Computed values

According to r2SCAN+rVV10//rev-vdW-DF2, the reaction CH3C(O)CC(CH2)O* + O* → CH3C(O)CC(CH)O* + OH* on Ir(211) (remark: not checked against measurements) has a reaction energy (each species adsorbed separately) of -0.16 eV.
According to r²SCAN, the (111) coherent twin boundary in Ag (space group Fm-3m) (biaxially compressed by 2% in the plane) (remark: rough) has an expansion normal to the fault of 0.01 Å.
According to r2SCAN+rVV10, polar orthorhombic (Pca21) Hf0.25Zr0.75O2 with Ce on 3.12% of the cation sites (stress-free, one quasi-random Zr24Hf7CeO64 cell, single domain, axis 1 the long one and 3 along the polarization as counted from fluorite) (remark: not checked against measurements) has an elastic constant C11 of 378 GPa, an elastic constant C22 of 391 GPa, an elastic constant C33 of 376 GPa, an elastic constant C23 of 128 GPa, an elastic constant C13 of 113 GPa and an elastic constant C12 of 150 GPa.
According to harmonic transition-state theory on rev-vdW-DF2, the reaction SiCl3OH* → SiCl3* + OH* on Ru/Si-terminated CsCl-type RuSi(110) (remark: this method missed its lab check on barriers; DFT didn't follow the whole path) has a log10 of the forward rate constant in s⁻¹ (200 °C) of 4.7, a log10 of the forward rate constant in s⁻¹ (300 °C) of 6.0, a log10 of the forward rate constant in s⁻¹ (400 °C) of 7.0, a log10 of the backward rate constant in s⁻¹ (300 °C, per site at unit coverages) of 2.1 and a log10 of the reaction probability per collision from the gas (300 °C) of -6.5.
According to r2SCAN on r2SCAN+rVV10 geometries, an unsupported 6-cation-layer (001) slab cleaved from ferroelectric o-ZrO2 (Pca21) (in-plane lattice biaxially strained by +3%, c is the polar axis, negative face decorated with H⁺ and positive face with OH⁻, each at 1 per 28 Å²) (remark: not checked against measurements; sensitive to the arrangement of H) has a vacuum level at the polarization's positive face minus that at its negative face of 0.49 eV.
According to rev-vdW-DF2, the reaction Al(acac)(CH3)* → Al(acac)* + CH3* on Al/Ni-terminated NiAl(110) (acac: acetylacetonate) has a Al-C distance in the transition state (breaking bond) of 3.01 Å, a magnitude of the transition state's imaginary frequency (rigid slab) of 26 cm-1, a net Bader charge on the adsorbate in the transition state of 0.14 e and a zero-point correction to the forward barrier of -0.02 eV.
At the r2SCAN+rVV10 level, Ti(OMe)4 adsorbed on bare Ge(100), with buckled dimers (p(2×2)) (undissociated, 0.78 molecules/nm²) shows a net Bader charge on the adsorbate of -0.10 e and a vacuum level shift on adsorption of -0.94 eV.
At the r2SCAN-D4//ωB97X-D3(BJ) level, the dissociative (e,2e) ionization of gas-phase NiBr(NH2) to NH2⁺ and neutral NiBr (remark: not checked against measurements) shows a thermochemical threshold energy at 0 K of 14.44 eV.
At the HISS level, a dangling bond on an As atom bonded to two Ga atoms and one In atom close to the In0.5Ga0.5As(110)/Al2O3 interface (depth 0.6 Å in In0.5Ga0.5As from interface 1, upper In0.5Ga0.5As(110)/Al2O3 interface) (remark: one site in one model; the defect moves or rebonds away from this site; a charge may be bound only by the small cell; the same calculation in HSE06 failed its lab check on Si and SiC) shows a transition level above valence band of In0.5Ga0.5As (0/-1) of 0.11 eV.
According to r²SCAN, an unsupported 1.77-nm-thick nanosheet with (001) faces, made of NbAs (space group I4_1md) (thickness: 12 atomic layers, termination: asymmetric (Nb on top), top-side adsorbate: ordered N at 8.3 atoms/nm², temperature: 300 K, transport axis: in-plane <100> with the lower conductance) (remark: not checked against measurements) has a ballistic conductance per width of 6.02 G₀/nm, a ballistic conductance per cross-sectional area of 0.264 ×10¹⁵ S/m², a ratio to the bulk's ballistic conductance per area of 5.23 and a ratio to the bulk's conductivity (at the same constant relaxation time) of 4.11.
At the PBE0-D3(BJ) on r2SCAN+rVV10 geometries level, the reaction Si-CH3 + NH3 → Si-NH2 + CH4 of one molecule with one Si-CH3 bond in carbon-doped oxide (SiCOH) with two CH3 for every three Si (amorphous Si27C18O45H54 model) (one bond chosen as representative, 1.84 Å long, coordination 3 O + 1 C at the attacked Si and 3 H + 1 Si at the leaving C, angles to the bond at that C 109°, 111°, 113°) (remark: the glass is a bond-switching model) shows a theoretical gap of the cell at Γ (before the molecule comes) of 7.97 eV, a theoretical gap of the cell at Γ (with the molecule beside it, before it reacts) of 6.91 eV, a theoretical gap of the cell at Γ (at the transition state) of 6.78 eV and a theoretical gap of the cell at Γ (in the product) of 7.23 eV.
At the rev-vdW-DF2 level, the BHBr/Mo(110) adsorption system (remark: this method missed its lab check) shows a formation energy (against BH3(g), HBr(g) and H2(g)) of -3.10 eV.
According to PBE0-D3(BJ)//ωB97X-D3(BJ), the gas-phase ion-pair formation e⁻ + IrOBr → IrO⁺ + Br⁻ + e⁻ (remark: not checked against measurements) has a thermochemical threshold energy at 0 K of 9.44 eV.
According to LDA, the 8-formula-unit BaZrO3 perovskite supercell with 4 Ca substituted for Ba (single SQS realization in space group Pm, no external stress, a ≤ b ≤ c in the pseudocubic frame) (remark: not checked against measurements) has a lattice constant a of 4.058 Å, a lattice constant b of 4.060 Å, a lattice constant c of 4.069 Å and a volume per formula unit of 67.04 Å³.
According to r2SCAN-D4//PBE0-D3(BJ), the gas-phase reaction InMe2F → InMe2 + F (remark: not checked against measurements) has a bond dissociation enthalpy at 298 K of 503.5 kJ/mol.
At the rev-vdW-DF2 level, Mo dopant at the coincidence-site-lattice interface between Ru(0001) and two stacked graphene sheets (one solute per 0.82 nm² of interface, 13:16 surface-cell match, rotation angle 13.9°, graphene under -1% and -1% in-plane strain) (remark: the same calculation in r2SCAN missed its lab check; an idealized interface, with no sites tried inside the graphene) shows a Rice-Wang change in the work of separation per solute atom (negative if embrittling) (solute on the Ru fracture surface) of 0.04 eV.